Computed values

GGA-PBEsol run on carbon dioxide (P21/c) finished: avg. NN distance at the C site (4 neighbors) = 1.394 angstrom